Calculated properties

When the (1 1 0) facet of CoNi2Zn in P4/mmm (3.6-Å-thick slab) is calculated with PBEsol+DMFT, the calculated band gap is 0.00 eV. When Au2Al in Pnma is calculated with HSE, the calculated band gap is 0.00 eV. Experimentally, Au2Al (phase not stated) has a band gap of 0 eV (metallic, no gap). When the (0 0 1) facet of ScNbGe in I4/mmm (7.4-Å-thick slab) is calculated with HSE12, the calculated band gap is 0.00 eV. When the (1 1 0) facet of MgPtPdGe in F-43m (4.4-Å-thick slab) is calculated with MS-B86bl, the calculated band gap is 0.00 eV. We ran HSE on the (010) surface of Sc2HfNiCu2Al3 in Amm2 (17.9 Å film) and found that its calculated band gap is 0.00 eV. When VNi4Al in C2/m is calculated with optB88-vdW, the calculated band gap is 0.00 eV. We ran r²SCAN on the (110) surface of TbHg in Pm-3m (5.2 Å film) and found that its calculated band gap is 0.00 eV. We ran HSE on the (1 0 0) facet of Pd8AuSn2 in C2/m (13.3-Å-thick slab) and found that its calculated band gap is 0.00 eV. When the (0 1 0) facet of PtPd5GeSi2 in Amm2 (11.2-Å-thick slab) is calculated with r2SCAN+SOC, the calculated band gap is 0.00 eV. When a (110) film of SrSiAs2 (slab thickness of about 10 Å, surface indexed in the ordered cell) is calculated with HSE12, the calculated band gap is 1.90 eV. When the (100) surface of Sc2SnO2 in I4/mmm (5.3 Å film) is calculated with SG4, the calculated band gap is 0.00 eV. We ran r2SCAN+rVV10+SOC on Hf4N in Cmmm and found that its calculated band gap is 0.00 eV. We ran GW (G0W0@HSE06) on ordered CaMgSi0.75Ge0.25 in I4mm (remark: doubtful) and found that its calculated band gap is 0.63 eV. We ran GGA-PBEsol on Hf3Co6B3Si2Ge in Fmm2 (remark: doubtful: it relaxed to a cell whose proportions differ from the given one's by over 8%) and found that its calculated band gap is 0.00 eV. When NbNi3 in R-3m is calculated with HSE12, the calculated band gap is 0.00 eV. We ran HSE on the (001) surface of Te in Pm-3m (9.7 Å film) and found that its calculated band gap is 0.00 eV. As measured, bulk Te (hexagonal, P3121) has a band gap of 0.33 eV. We ran HSE on the (010) surface of Zr2TiN in Immm (8.1 Å film) and found that its calculated band gap is 0.00 eV. We ran GGA-PBEsol on the (1 0 0) facet of MgMnBi2S4Br2 in C2/m (12.5-Å-thick slab) (remark: not the ground state; doubtful: the gap is so narrow that the bands may be crossed or inverted) and found that its calculated band gap is 0.09 eV. When Ir2RhCo3 in P3m1 is calculated with HSE, the calculated band gap is 0.00 eV. We ran HSE on the (1 0 0) facet of CaRhSb2 in P4/nmm (6.5-Å-thick slab) and found that its calculated band gap is 0.00 eV. When the (1 1 0) facet of Hf2PdCu in P4/mmm (9.2-Å-thick slab) is calculated with r²SCAN, the calculated band gap is 0.00 eV. When MgSe in Cm is calculated with DSH, the calculated band gap is 4.43 eV. In experiments on MgSe (zincblende, F-43m), the band gap is 4.0 eV. We ran HSE on HfTiNb4Ga6 in C2/m and found that its calculated band gap is 0.00 eV. We ran HSE on the (0 1 0) facet of ScPdP in Pnma (7.6-Å-thick slab) and found that its calculated band gap is 0.68 eV.